First-principles data

YbNiSn in Pnma was studied in DFT (r2SCAN), where its interband ε2 (3 eV) equals 9.0 and its interband ε2 (5 eV) equals 6.5.
Within r2SCAN+rVV10 shifted to the HSE06 gap, Rb3CeAc2Se6 in C2/m is found to have a refractive index at long wavelengths of 2.00, an electronic permittivity of 4.00, a refractive index at 589 nm of 2.05, a birefringence at long wavelengths of 0.079, a birefringence at 589 nm of 0.090 and a Abbe number of 27.
C16H18CuO10 in P-1 was studied in r2SCAN+rVV10, where its elastic constant (C45) equals 6.9 GPa, its elastic constant (C46) equals -6.7 GPa and its elastic constant (C56) equals -2.3 GPa.
americium disulfide (AmS2) in P2_1/c was studied in DFT (r2SCAN), where its mean Bader charge (Am) equals 1.72 e and its mean Bader charge (S) equals -0.86 e.
Within DFT (r2SCAN), Ca3NiIn3Si2 in P-62m is found to have an interband ε2 (3 eV) of 17 and an interband ε2 (5 eV) of 5.4.
Within DFT (r2SCAN), Nb2Fe3Ga in P6_3/mmc is found to have a nearest neighbours (Fe–Fe) of 2.36 Å, a nearest neighbours (Fe–Ga) of 2.49 Å and a nearest neighbours (Nb–Ga) of 2.86 Å.
Within DFT (r2SCAN), Rb4PbMg3F12 in Im-3m is found to have a mean Bader charge (Rb) of 0.90 e, a mean Bader charge (Pb) of 1.59 e, a mean Bader charge (Mg) of 1.80 e and a mean Bader charge (F) of -0.88 e.
Cu5Au2Ga in I4/mmm was studied in DFT (r2SCAN), where its interband ε2 (0.5 eV) equals 92, its interband ε2 (0.75 eV) equals 32, its interband ε2 (1 eV) equals 16, its interband ε2 (1.25 eV) equals 14, its interband ε2 (1.5 eV) equals 11 and its interband ε2 (2 eV) equals 5.0.
YPt2Ge2 in C2/m was studied in DFT (r2SCAN), where its resistivity times mean free path along worst axis equals 19.9 ×10⁻¹⁶ Ω m².
Within r2SCAN+rVV10, RbAg2PSe4 in I222 is found to have an energy above hull of 13 meV/atom, a cohesive energy of 3.15 eV/atom and a density of 5.11 g/cm³.
Within r2SCAN+rVV10, Sr4InSnN2 in Amm2 (remark: metallic, and in good metals electrons carry most of the heat) is found to have a bulk over shear modulus of 1.57, a longitudinal sound speed of 4.07 km/s, a transverse sound speed of 2.39 km/s, a mean sound speed of 2.65 km/s, a Debye temperature of 269 K and a minimum lattice thermal conductivity of 0.57 W/(m K).
Within DFT (r2SCAN), Mn3Fe in Immm is found to have a formation energy of 0.05 eV per atom.